Simulation summary

C15 HfZn2 in Fd-3m, (111) surface, ending in 3 Zn over Hf and, on the other side, ending in Hf over Zn by DFT (r2SCAN) → mean surface energy 1.75 J/m², mean tensile surface stress averaged over directions 1.7 N/m